{"formula": "Sr2AgAuPSb", "sg": "Cm", "xc": "r²SCAN+D4", "ΔH_mix relative to Sr2Ag2PSb (P-6m2) and Sr2Au2PSb (P-6m2) [meV per atom]": 3.480}